Computed values

rev-vdW-DF2//r2SCAN+rVV10 run on initially bare Si(111), with adatoms and rest atoms (2×2), after adsorbing 7.8 Br per nm², reaction 1/2 Br2(g) → Br(surface), 1.53 nm² cell (remark: r2SCAN+rVV10 missed its lab check on metals; a rebuilt layer, which a real surface needn't reach) finished: mean energy of reaction for building up this coverage from zero = -2.13 eV, average reaction energy from 5.2 per nm² to this coverage = -2.00 eV